First-principles data

compound  space group  case  theory  remark  result
RuN2  Pnnm  at 3 GPa  HSE06  -  calculated energy band gap 0.00 eV
TiGe  P-6m2, no. 187  with the lattice vectors of SnGe  PBEsol  without LO-TO splitting  maximum zone-center phonon frequency (no LO-TO splitting) 303 cm-1
ZrNbCGe  P-6m2, no. 187  -  MACE-MPA-0 (machine-learned potential)  -  elastic stiffness coefficient c44 103.1 GPa; Poisson's ratio ν_H in the Hill approximation 0.295; longitudinal sound speed in the polycrystalline material 6.332 km s⁻¹; aggregate shear-wave velocity V_S 3.413 km s⁻¹; elastic Debye temperature θ_D 455.8 K
RuCoCaGe2  I-4m2, no. 119  -  HSE06  -  mean atomic volume 17.0 A^3/atom
fergusonite NbLuO4  C2/c, no. 15  uniaxial [100] strain of +2.4%, laterally clamped  PBEsol  without LO-TO splitting  maximum zone-center phonon frequency (no LO-TO splitting) 784 cm-1
ordered Ga0.8Al0.2P0.6Sb0.4  R3m, no. 160  -  r2SCAN  without LO-TO splitting  maximum zone-center phonon frequency (no LO-TO splitting) 436 cm-1
Ti2Nb2Ru  R-3m  -  HSE06  -  ΔH_f -0.25 eV per atom
Mo7Ta  P4/mmm, no. 123  -  vdW-DF-cx  -  DOS within ~0.2 eV of E_F 0.534 states/eV per atom
SnSi2Ge3  I-4m2, no. 119  -1% axial strain in the [001] direction  r2SCAN  -  calculated direct band gap 0.383 eV
Nb2Si3C5  P3m1, no. 156  -  r2SCAN  -  density 4.598 g/cc; mean nearest-neighbour (NN) spacing 1.940 angstrom; lattice parameter a 3.185 angstrom; unit-cell parameter c 13.57 angstrom; average nearest-neighbor distance at the 4-coordinate Nb site 2.079 angstrom
InAuScLi  F-43m, no. 216  -  HSE06  -  calculated direct band gap 1.268 eV
GaRuAl  Cmcm, no. 63  -  HSE06  -  bulk modulus 187 GPa
ordered Ta0.5Nb0.5Rh2Al3  I4/mmm, no. 139  -  PBEsol  -  DOS within ~0.4 eV of E_F 0.369 states/eV per atom; G_VRH 96.18 GPa; VRH-averaged elastic modulus E 246.7 GPa; highest Γ-point phonon frequency of the simulation cell 399.1 cm-1; alloy formation enthalpy from the P4/mmm parent compounds NbRh2Al3 and TaRh2Al3 1.760 meV per atom; Poisson's ratio ν_H in the Hill approximation 0.282
CsYIn2Br6  R3  -  PBEsol  -  lattice parameter a 8.057 angstrom; unit-cell parameter c 21.02 angstrom; density 3.924 g/cc; mean nearest-neighbour (NN) spacing 2.936 angstrom; mean nearest-neighbor distance d_NN(Br) 2.789 angstrom
Nb4B2SnSe  P-6m2, no. 187  -  LDA  -  DOS within ~0.2 eV of E_F 0.390 states/eV per atom
NbBiBa2O6  C2/m, no. 12  +1.6% axial strain in the [001] direction  MACE-MPA-0+D3(BJ) (machine-learned potential)  -  mean atomic volume 16.2 A^3/atom